DFT results

compound  symmetry  system  method  result
CdTe  -  under uniaxial strain of -1.6% in the [110] direction  DFT-HSE06  lowest optical phonon frequency at Γ (imaginary shown as negative) 136.7 cm⁻¹
CaPbCdO2Cl2  #8  -  DFT-PBEsol  lowest optical phonon frequency at Γ (imaginary shown as negative) 62.60 cm⁻¹; ε∞ (isotropic average) 4.354; long-wavelength index of refraction (isotropic average) 2.087
HgGeF6  R-3  -  DFT-r2SCAN  lowest optical phonon frequency at Γ (imaginary shown as negative) 100.5 cm⁻¹
Al2BNP2  Cm  on the lattice of Ga2BNP2  DFT-HSE06  lowest optical phonon frequency at Γ (imaginary shown as negative) 191.4 cm⁻¹